low-temperature Na₂Ti₃Cl₈, neutral vacant Na site (Va_Na) (site 1 of 2), calculated in a cell of 26 atoms by DFT (r2SCAN) (remark: doubtful: two programs disagree under PBEsol) → net spin magnetisation per cell 1.003 μB